{"compound": "triclinic Mn4Al11", "method": "r2SCAN meta-GGA", "lowest antisite pair formation energy [eV]": 1.04}
{"compound": "Dy2InSi2", "space_group": "Pbam, no. 55", "method": "r2SCAN meta-GGA", "remark": "4f levels left out", "computed band gap Eg [eV]": 0.00}
{"compound": "Sc2ZnGa5", "space_group": "P4/mmm", "method": "r2SCAN meta-GGA", "heat of formation [eV/atom]": -0.51}
{"compound": "SiAs4Se8", "space_group": "F-43m, no. 216", "method": "G₀W₀@r2SCAN (with r2SCAN's spin-orbit coupling added)", "computed Eg^dir (G0W0+SOC) [eV]": 1.68, "computed energy difference between the lowest direct and fundamental quasiparticle gaps (G₀W₀ including spin–orbit coupling) [eV]": 0.63}
{"compound": "Zn2Ni3SbO8 (01-12) surface", "space_group": "C2/m, no. 12", "method": "r2SCAN meta-GGA", "surface formation energy [J/m²]": 1.39}
{"compound": "Pb15BiSe16", "space_group": "Im-3m, no. 229", "method": "r2SCAN+rVV10", "heat of formation [eV/atom]": -0.63}
{"compound": "PtAl5", "space_group": "I4/mcm, no. 140", "method": "r2SCAN meta-GGA", "heat of formation [eV/atom]": -0.45}
{"compound": "Ba3Sb2O8", "space_group": "R-3m, no. 166", "method": "DD-r2SCANH with spin-orbit coupling", "Eg^dir − Eg (DD-r2SCANH) [eV]": 0.00}